First-principles data

Compound  Symmetry  System  Functional  Remark  Result
CaMgPt2Al2  P-3m1  -  DFT-PBEsol  without LO-TO splitting  highest zone-center phonon 348 cm⁻¹
In3Al2NP4  Cm  -  DFT-HSE06  -  theoretical widest gap near the Fermi level 0.377 eV; theoretical gap between filled and empty levels 0.377 eV
Ca2CuFeO3S  P4/nmm  -  DFT-r2SCAN  -  magnetic moment 0.59 μB per atom
Pd2As3N  P2_1  -  PET-MAD-S 1.6 (machine-learned potential)  -  shear modulus (Hill average) 48.62 GPa; Young's modulus (Hill average) 128.0 GPa; highest zone-centre vibration of the computed cell 600.0 cm⁻¹; energy of mixing from PdN2 and PdAs2 in the Pa-3 structure 202.9 meV/atom; Poisson's ratio (Hill average) 0.316; longitudinal speed of sound in a polycrystal 4.865 km/s
In2Al2PAs3(11-20) surface  P3m1  film thickness 6.2 Å  PET-OMAD-S (machine-learned potential)  -  surface energy 0.60 J/m²
zeta-Cu10Sn3  P6_3/m  -  r2SCAN+rVV10  -  formation energy 0.01 eV per atom
Ga3Al2P4Sb(010) surface  Imm2  film thickness 5.9 Å  HISS  doubtful: it includes the strain energy of another functional's geometry  surface energy 0.95 J/m²
HfTeSe4  P2/m  sheet, 2 layers  LAK  -  hole mass (harmonic mean over directions) 0.356 m_e
Nb8RuIr3Co12  R-3m  -  DFT-r2SCAN  -  formation energy -0.11 eV per atom
BaBi3  Pm-3m  (311) surface, 7.6 Å film  HSE12s  doubtful  density of states within about 0.2 eV of the Fermi level 0.446 states/eV per atom
In3GaO6  R-3  Si substituting for Ga (site 1 of 2), 1 in 4  DFT-HSE06  doubtful: it includes the strain energy of another functional's geometry  substitution energy -1.06 eV
KOsOBr4  -  Ba substituting for K in a sheet, 1 in 4  DFT-HSE06  -  largest spin moment on one atom 0.109 μB
Ge5Si  P2_1/m  -  PET-MAD-S 1.6 (machine-learned potential)  -  lowest optical phonon at the zone centre (negative if imaginary) 58.79 cm⁻¹
K2CuNbS4  Fddd  -  DFT-HSE06  -  theoretical smallest direct gap 3.204 eV
CdHgZn2S4  P-42m  neutral Hg-on-Zn antisite, 32-atom cell  DFT-r2SCAN  -  theoretical widest gap near the Fermi level 1.230 eV; theoretical gap between filled and empty levels 1.230 eV
PbSn2Te3(100) surface  Immm  film thickness 11.2 Å  PET-MAD-S 1.6 (machine-learned potential)  -  surface energy 0.40 J/m²